AlN (P6₃mc, no. 186), cleavage fracture on a (10-10) plane decorated with Sn_Al substitutional defects, wurtzite structure, 1.62 Sn per nm² or 1 per 4 primitive cells of the plane, neutral cell, cut between atomic planes 1.79 Å apart, with Al and N outermost on both sides, with Sn on the relaxed surface after cleaving by r2SCAN meta-GGA → Sn Bader charge 1.45 e, shortest Sn-N interatomic distance 2.025 Å, height of tin relative to the outermost substrate atom 0.41 Å, Sn site moment, m(Sn) 0.26 μB
CuAu-I ordered InGaAs₂ (P-4m2, no. 115), Sn–C complex (Sn_{In}–C_{As}), In and Ga in alternate (001) planes (the real alloy is mostly random), charge 0, atom: Sn with 1 C at 2.21 Å and 3 As at 2.65 to 2.67 Å, part of the defect by r2SCAN meta-GGA → ground-state Bader charge of Sn 0.99 e
Ta5N6 (P63/mcm), Sn on Ta's site, the lowest of the inequivalent sites by r2SCAN meta-GGA → Sn Bader charge 2.28 e, Sn site moment, m(Sn) 0 μB, Ω_rel 3.8 Å³, shortest Sn-N interatomic distance 2.14 Å
RhSi (Pnma), added Sn atom, having taken the site of one Si, which it pushed off by r2SCAN meta-GGA → Sn Bader charge 0.76 e, Sn site moment, m(Sn) 0 μB, Ω_rel 24.3 Å³, shortest Sn-Rh interatomic distance 2.56 Å, shortest Sn-Si interatomic distance 2.78 Å
NiSi₂ (Fm-3m, no. 225), vacancy-assisted Sn migration, on Si's site, paired with a vacancy of Si by r2SCAN meta-GGA → tin Bader net charge in the minimum-energy state 0.60 e, magnetic moment of Sn in the lowest-energy state 0 μB, defect-induced volume change upon relaxation, lowest-energy state 0.8 Å³, shortest Sn-Ni distance in the lowest-energy state 2.41 Å, shortest Sn-Si distance in the lowest-energy state 2.78 Å
CoSi2 (Fm-3m), cleavage through a sheet of Sn on Si sites in the (111) plane, fluorite-type structure, 2.05 Sn per nm² or 1 per 4 primitive cells of the plane, neutral cell, cut between atomic planes 1.53 Å apart, with Si outermost on both sides, with Sn in the crystal before cleaving by r2SCAN meta-GGA → Sn Bader charge 0.61 e, shortest Sn-Co interatomic distance 2.416 Å, expansion perpendicular to the sheet 0.10 Å
non-crystalline InGaZnO₄ carrying 6.9 OH per nm² of surface, Sn atom (in Br2HOSn; bonded to O and 2 Br, and to 3 O of the surface) of the adsorbed product of the step O-SnBr3* + H2O → O-SnBr2(OH)* + HBr (earlier: SnBr4 binds at O-H and loses Br as HBr), coverage 0.86 per nm² by r2SCAN on r2SCAN+rVV10 geometries (remark: one small patch, and a learned potential made the glass; the surface is metastable, as it has a lower form; the product may have lower forms) → Bader charge on Sn in the ground state 2.26 e, QTAIM charge of Sn in the presence of the core hole, including the hole's charge 2.45 e, gain in QTAIM electron population of the adsorbate due to the core hole (exaggerates the charge transfer) 0.36
Sn substituting for Pd in amorphous Pd₈₀Si₂₀, mean over sites by r2SCAN meta-GGA (remark: a learned potential made the glass) → net Bader charge of Sn 0.80 e, atoms-in-molecules (AIM) volume of Sn 15.7 Å³, m_Sn 0 μB, distance from Sn to its nearest neighbor 2.65 Å
InP, Sn–Cd complex (Sn_{In}–Cd_{In}), charge 0, atom: Sn with 4 P at 2.50 to 2.53 Å, part of the defect by r2SCAN meta-GGA → ground-state Bader charge of Sn 1.01 e